DFT results

| formula | space group | functional | compression modulus [GPa] |
|---|---|---|---|
| Sc2Ti6N7 | Fm-3m | DFT (PBEsol) | 243 |
| tetragonal Ga4Ni2Co | I4/mmm, tetragonal | DFT (r2SCAN) | 150 |